DFT results

Compound & Symmetry & System & Functional & ΔE$_f$ [eV/atom] & expt. \\
\hline
TiWCu & P4/nmm & - & r2SCAN meta-GGA & -0.12 & - \\
monoclinic Cu$_8$TlAl$_{27}$As$_{18}$Se$_{18}$ & Pm & spin-unpolarized & r2SCANh & -0.70 & - \\
Nb2N & P-3m1 & - & r2SCAN meta-GGA & -0.92 & Nb2N (phase not stated): formation enthalpy -0.866 eV/atom (298 K) \\
cubic TiNb$_3$C$_3$ & Pm$\bar{3}$m & - & r2SCAN meta-GGA & -0.58 & - \\
rhombohedral Rh$_3$Te$_8$ & R$\bar{3}$ & - & r2SCAN meta-GGA & -0.39 & - \\
ScGeO & P4/nmm & - & r2SCAN meta-GGA & -2.25 & - \\
rhombohedral Fe$_3$Ge$_2$ & R$\bar{3}$m & - & r2SCAN meta-GGA & -0.04 & - \\
triclinic Sc$_{23}$WSe$_{24}$S$_{24}$ & P1 & - & r2SCAN meta-GGA & -1.63 & - \\
tetragonal NiNb$_2$O$_6$ & P4$_2$/mnm & - & r2SCAN meta-GGA & -2.52 & - \\
Ga2S3 & C2/c & - & r2SCAN meta-GGA & -0.76 & Ga2S3 (Cc): formation enthalpy -122.8 kcal/mol (298 K) \\
trigonal WSeS & P$\bar{3}$m1 & - & r2SCAN+rVV10 & -0.75 & - \\
Be7CdSn8Sb16 & I-4 & - & HSEsol & -0.03 & - \\